DFT results

Formula	Space group	Case	Theory	Remark	Result
anatase TiO2 co-doped with 1 Be and 2 Sb on Ti sites per 8 formula units	-	lowest-energy configuration found, zero stress, space group P1, axes of the ideal anatase cell with a ≤ b	PBEsol	the same calculation in PBEsol on the r2SCAN+rVV10 structure missed its lab check	aa component of the electronic dielectric tensor 5.31; bb component of the electronic dielectric tensor 5.38; electronic (ion-clamped) permittivity along c 5.17
hydroxylated (101) surface of α-cristobalite SiO2, 4.9 OH nm⁻², all single silanols	-	reaction O-SiMe3* + Al2Me6 → O-Al2Me5* + SiMe4 (inhibitor's displacement; following O-H* + SiMe3(NMe2) → O-SiMe3* + HNMe2; the grafted Si is bonded to one O of the surface), 1.63 nm² surface cell	RPBE//r2SCAN+rVV10	not checked against measurements; a higher saddle may lie on the way	Ea from the adsorbed state 2.63 eV; ΔETS with reactants at infinite separation as reference 3.05 eV; ΔE‡_rev (adsorbed products) 2.93 eV; effective energy barrier including the desorption step (largest climb from any state to any later state) 3.05 eV
gaseous HfCp2H⁻	-	anion of: bis(cyclopentadienyl)hydridohafnium	ωB97M-V//ωB97X-D3(BJ)	a ground state's spin is unsure; more diffuse functions might bind the anion more	spin degeneracy of the electronic ground state 3
tungsten monocarbide	P-6m2	freestanding 0.44-nm-thick (11-20)-oriented thin film, [1-100] transport, 3 ML slab, 300 K	PBEsol + non-self-consistent spin-orbit coupling on rescaled r2SCAN geometries	not checked against measurements; functionals differ widely on its moments	ballistic electrical conductance per unit width with a rigid -0.2 eV shift of the Fermi level 2.40 G₀/nm; ballistic electrical conductance per unit width with a rigid -0.1 eV shift of the Fermi level 2.22 G₀/nm; ballistic electrical conductance per unit width with a rigid +0.1 eV shift of the Fermi level 2.30 G₀/nm; ballistic electrical conductance per unit width with a rigid +0.2 eV shift of the Fermi level 2.48 G₀/nm
centrosymmetric orthorhombic (Pbcn) HfO2 with Y dopants on 3.12% and Ta dopants on 3.12% of the metal sites	-	0 GPa, Hf30YTaO64 quasirandom supercell, single configuration	r2SCAN+rVV10	-	effective coordination number of O 2.9; average bond length lav of O 2.079 Å
S at the Rh(111)/3C-SiC(111) coincidence interface with Si-terminated SiC	-	area per solute 0.75 nm², supercell with 4:3 surface cells, rotation angle 30°, in-plane strains in SiC of 0.7% and 0.7%	r²SCAN	not checked against measurements; an idealized interface, with no sites tried inside the SiC	segregation energy at the most stable site, relative to a substitutional site in bulk Rh (negative = favorable segregation) -0.72 eV
reaction 3 Mo(C6H6)2(g) + 6 SiH2I2(g) → Mo3Si(s) + 6 C6H6(g) + SiI4(g) + 4 SiI2(g) + 6 H2(g)	-	-	CCSD(T) with measured sublimation enthalpies and rev-vdW-DF2's formation energy of the solid	-	ΔH(298 K) of reaction -0.64 eV
Au	Fm-3m	coherent twin boundary on (111), under 3% compressive strain along the plane's normal, counting the work against that constant stress	RPBE on r2SCAN geometries	not checked against measurements	planar fault energy 30.3 mJ/m²
H interstitial defect in amorphous InGaZnO4, cooling rate = 270 K/ps	-	model 2 (168 atoms/cell), Fermi level at EC, reservoir ½H2	HSE06 (relaxed in HSE06)	a learned potential made the glass; the activation energy is too high, to judge by measurements	sum of the lowest formation energy and the long-range migration barrier, charge +1 0.35 eV
gaseous SiH3(nBu)⁺	-	doublet, cation of: butylsilane	ωB97X-D3(BJ)	-	shortest center-to-ligand Si-H distance 1.472 Å; longest Si(center)–H(ligand) distance 1.477 Å; central atom–ligand distance d(Si–C) 2.077 Å; smallest C–Si–H bond angle 98 °; widest angle at silicon between Si–C and Si–H bonds 104 °; angle subtended at Si by two H atoms 116 °
V_O in a-Ga-Zn-O (Ga:Zn = 5:1)	-	model 7 (174 atoms/cell), Fermi level at EC, reservoir ½O2	HSE06	a learned potential made the glass; not checked against measurements	E_f at the most stable site (q = +2) 3.72 eV; E_f at the most stable site (q = 0) 2.96 eV
a-Al2O3 slab with 7.2 surface OH per nm²	-	reaction MoCl5 → MoCl4* + Cl* at a full inhibitor layer of dichlorodimethylsilane (bound by SiMe2Cl2 + H* → SiC2H6Cl* + HCl; 3.6 per nm²), less one molecule per cell,, 1.11 nm² periodic slab, gas held at 10 Pa	transition-state theory on r2SCAN+rVV10	not checked against measurements; in the adsorbed product the ligand only bridges to the surface; one patch of a glass that a learned potential made; the product can fall back, so it assumes a further step that takes 1 s; the slab has a lower form; with estimated vibrations	log10(r_net / s⁻¹) per site at 250 °C, competing reactions neglected -14.2; log10(r_net / s⁻¹) per site at 400 °C, competing reactions neglected -14.1; log10(r_net / s⁻¹) per site at 550 °C, competing reactions neglected -14.1